{"compound": "VMoN₂", "space_group": "P3̄m1, trigonal", "method": "GGA-PBEsol", "remark": "doubtful: it includes the strain energy of another functional's geometry", "energy of formation [eV per atom]": -0.9}
{"compound": "2H delafossite CuAlO₂", "method": "DFT-LDA", "remark": "doubtful: it includes the strain energy of another functional's geometry", "energy of formation [eV per atom]": -2.4}
{"compound": "MgHfO₃", "space_group": "C2/m, monoclinic", "method": "MACE-MPA-0 (machine-learned potential)", "energy of formation [eV per atom]": -3.3}
{"compound": "LaYAl₂O₆", "space_group": "R32, rhombohedral", "method": "SCAN", "remark": "doubtful: it includes the strain energy of another functional's geometry", "energy of formation [eV per atom]": -3.7}
{"compound": "PdIr3GeSi", "space_group": "Pmma", "method": "GGA-PBE", "energy of formation [eV per atom]": -0.2}
{"compound": "Zn₃Sb₂", "space_group": "P4₂/nmc, tetragonal", "observed": "Zn3Sb2 (phase not stated): formation enthalpy = -30.5 kJ/mol (298 K)", "method": "SevenNet-0 (machine-learned potential)", "energy of formation [eV per atom]": 0.0}
{"compound": "Sn₃S₄Se₂", "space_group": "P3̄m1, trigonal", "system": "P-3m1 order with 17% unlike pairs", "method": "DFT-LDA", "energy of formation [eV per atom]": -0.4}
{"compound": "TiSiO₄", "space_group": "Cmmm, orthorhombic", "method": "MACE-MPA-0+D3(BJ) (machine-learned potential)", "energy of formation [eV per atom]": -3.0}
{"compound": "Ca₆SnPbO₂", "space_group": "Fm3̄m, cubic", "method": "SevenNet-0 (machine-learned potential)", "energy of formation [eV per atom]": -1.6}
{"compound": "NaLiAg2Se2", "space_group": "P4mm", "method": "PET-OMat-S (machine-learned potential)", "energy of formation [eV per atom]": -0.6}
{"compound": "KLaBiTaO₆", "space_group": "P4mm, tetragonal", "method": "DFT-LDA", "remark": "doubtful: it includes the strain energy of another functional's geometry", "energy of formation [eV per atom]": -2.7}
{"compound": "Zr₂InN", "space_group": "P6₃/mmc, hexagonal", "method": "r²SCAN", "energy of formation [eV per atom]": -1.3}